crystal  symmetry  case  theory  work function [eV]
ordered CaIn4.5Ga0.5  P4/mmm  (100) slab, terminated by 6 In over Ca2In3Ga  DFT (r2SCAN)  4.00
Zr6MnTe2  P-62m  (10-10) slab, terminated by Zr over Te  DFT (r2SCAN)  3.51